TeO3 (Pnna)
functional: r²SCAN
mean Bader charge on tellurium atoms: 3.44 e
mean Bader charge on oxygen atoms: -1.15 e

orthorhombic Na₂PuAgSb₂ (No. 26)
functional: r2SCAN+rVV10
mean Bader charge on sodium atoms: 0.80 e
mean Bader charge on plutonium atoms: 1.35 e
mean Bader charge on silver atoms: -0.34 e
mean Bader charge on antimony atoms: -1.31 e

monoclinic C₆H₉BBr₃P (No. 14)
functional: r2SCAN+rVV10
mean Bader charge on carbon atoms: -0.40 e
mean Bader charge on hydrogen atoms: 0.09 e
mean Bader charge on boron atoms: 1.38 e
mean Bader charge on phosphorus atoms: 1.92 e
mean Bader charge on bromine atoms: -0.57 e

monoclinic GaGeBr₅ (No. 9)
functional: r2SCAN+rVV10
mean Bader charge on gallium atoms: 1.40 e
mean Bader charge on germanium atoms: 1.01 e
mean Bader charge on bromine atoms: -0.48 e

trigonal BaSbTeO₆ (No. 149)
functional: r²SCAN
mean Bader charge on barium atoms: 1.71 e
mean Bader charge on antimony atoms: 3.00 e
mean Bader charge on tellurium atoms: 2.79 e
mean Bader charge on oxygen atoms: -1.25 e

orthorhombic Sc₄CoSe (No. 62)
functional: r²SCAN
mean Bader charge on scandium atoms: 1.18 e
mean Bader charge on cobalt atoms: -2.98 e
mean Bader charge on selenium atoms: -1.73 e

tetragonal Hf₃TcRu₂ (No. 123)
functional: r²SCAN
mean Bader charge on hafnium atoms: 1.50 e
mean Bader charge on technetium atoms: -1.42 e
mean Bader charge on ruthenium atoms: -1.54 e

monoclinic KTlF₂ (No. 11)
functional: r²SCAN
mean Bader charge on potassium atoms: 0.88 e
mean Bader charge on thallium atoms: 0.80 e
mean Bader charge on fluorine atoms: -0.84 e

KCuF5 (Immm)
functional: r²SCAN
mean Bader charge on potassium atoms: 0.92 e
mean Bader charge on copper atoms: 1.81 e
mean Bader charge on fluorine atoms: -0.55 e

monoclinic TbAg(C₂O₄)(SO₄)·H₂O (No. 12)
functional: r2SCAN+rVV10
mean Bader charge on silver atoms: 0.71 e
mean Bader charge on terbium atoms: 2.35 e
mean Bader charge on hydrogen atoms: 0.65 e
mean Bader charge on carbon atoms: 1.76 e
mean Bader charge on sulfur atoms: 4.11 e
mean Bader charge on oxygen atoms: -1.33 e

monoclinic BaMnSe₂ (No. 14)
functional: r2SCAN+rVV10
mean Bader charge on barium atoms: 1.45 e
mean Bader charge on manganese atoms: 1.08 e
mean Bader charge on selenium atoms: -1.27 e

cubic Ca₃YAu₄ (No. 229)
functional: r²SCAN
mean Bader charge on calcium atoms: 1.39 e
mean Bader charge on yttrium atoms: 1.72 e
mean Bader charge on gold atoms: -1.47 e

tetragonal TiPt₆Zn (No. 123)
functional: r²SCAN
mean Bader charge on titanium atoms: 1.71 e
mean Bader charge on platinum atoms: -0.41 e
mean Bader charge on zinc atoms: 0.77 e

monoclinic Sr₂NiPtO₆ (No. 14)
functional: r2SCAN+U
mean Bader charge on strontium atoms: 1.64 e
mean Bader charge on nickel atoms: 1.41 e
mean Bader charge on platinum atoms: 1.93 e
mean Bader charge on oxygen atoms: -1.10 e

orthorhombic CuPdS₂ (No. 53)
functional: r²SCAN
mean Bader charge on copper atoms: 0.66 e
mean Bader charge on palladium atoms: 0.36 e
mean Bader charge on sulfur atoms: -0.51 e

trigonal EuIr₂P₂ (No. 154)
functional: r²SCAN
mean Bader charge on europium atoms: 1.45 e
mean Bader charge on iridium atoms: -0.52 e
mean Bader charge on phosphorus atoms: -0.21 e

NaMgF3 (Cmcm)
functional: r²SCAN
mean Bader charge on sodium atoms: 0.90 e
mean Bader charge on magnesium atoms: 1.79 e
mean Bader charge on fluorine atoms: -0.90 e

orthorhombic Zr₁₂In₃Sb (No. 47)
functional: r²SCAN
mean Bader charge on zirconium atoms: 0.54 e
mean Bader charge on indium atoms: -1.59 e
mean Bader charge on antimony atoms: -1.71 e

orthorhombic PaU₂O₈ (No. 51)
functional: r²SCAN
mean Bader charge on protactinium atoms: 3.05 e
mean Bader charge on uranium atoms: 2.98 e
mean Bader charge on oxygen atoms: -1.13 e

orthorhombic MnF₅ (No. 57)
functional: r2SCAN+U+rVV10
mean Bader charge on manganese atoms: 2.35 e
mean Bader charge on fluorine atoms: -0.47 e

orthorhombic ScMgRu (No. 63)
functional: r²SCAN
mean Bader charge on scandium atoms: 1.45 e
mean Bader charge on magnesium atoms: 1.35 e
mean Bader charge on ruthenium atoms: -2.80 e

monoclinic Nd₂W₂O₉ (No. 14)
functional: r²SCAN
mean Bader charge on neodymium atoms: 2.31 e
mean Bader charge on tungsten atoms: 3.11 e
mean Bader charge on oxygen atoms: -1.20 e

rhombohedral Ba₂SrNp₃N₈ (No. 160)
functional: r²SCAN
mean Bader charge on barium atoms: 1.44 e
mean Bader charge on strontium atoms: 1.53 e
mean Bader charge on neptunium atoms: 2.32 e
mean Bader charge on nitrogen atoms: -1.42 e

TaMo2B4 (Immm)
functional: r²SCAN
mean Bader charge on tantalum atoms: 1.60 e
mean Bader charge on molybdenum atoms: 0.73 e
mean Bader charge on boron atoms: -0.76 e

tetragonal LaPt₂GaSi (No. 129)
functional: r²SCAN
mean Bader charge on lanthanum atoms: 1.66 e
mean Bader charge on platinum atoms: -1.43 e
mean Bader charge on gallium atoms: 0.36 e
mean Bader charge on silicon atoms: 0.84 e

monoclinic C₇H₆AgClO₃ (No. 15)
functional: r2SCAN+rVV10
mean Bader charge on silver atoms: 0.61 e
mean Bader charge on hydrogen atoms: 0.27 e
mean Bader charge on carbon atoms: 0.24 e
mean Bader charge on oxygen atoms: -1.23 e
mean Bader charge on chlorine atoms: -0.24 e

orthorhombic Nb₃W₂Mo (No. 74)
functional: r²SCAN
mean Bader charge on niobium atoms: 0.65 e
mean Bader charge on tungsten atoms: -0.73 e
mean Bader charge on molybdenum atoms: -0.48 e

hexagonal Y₄C₂SbS (No. 187)
functional: r²SCAN
mean Bader charge on yttrium atoms: 1.81 e
mean Bader charge on carbon atoms: -2.30 e
mean Bader charge on antimony atoms: -1.17 e
mean Bader charge on sulfur atoms: -1.47 e

orthorhombic Ca₂Ir₂Cu (No. 71)
functional: r²SCAN
mean Bader charge on calcium atoms: 1.36 e
mean Bader charge on iridium atoms: -1.26 e
mean Bader charge on copper atoms: -0.21 e

monoclinic Hf₄Zr₂Ga₃N₃ (No. 15)
functional: r²SCAN
mean Bader charge on hafnium atoms: 1.57 e
mean Bader charge on zirconium atoms: 1.53 e
mean Bader charge on gallium atoms: -1.13 e
mean Bader charge on nitrogen atoms: -1.99 e

hexagonal WCrRh₆ (No. 187)
functional: r²SCAN
mean Bader charge on tungsten atoms: 1.10 e
mean Bader charge on chromium atoms: 1.03 e
mean Bader charge on rhodium atoms: -0.36 e

orthorhombic YAu₂In₃ (No. 26)
functional: r²SCAN
mean Bader charge on yttrium atoms: 1.75 e
mean Bader charge on gold atoms: -1.36 e
mean Bader charge on indium atoms: 0.32 e